Computed values

Ta2Fe3Co intermetallic (No. 194), (10-10) face, 8.1 Å thick layer by HSE06 hybrid DFT => calculated band gap Eg 0.00 eV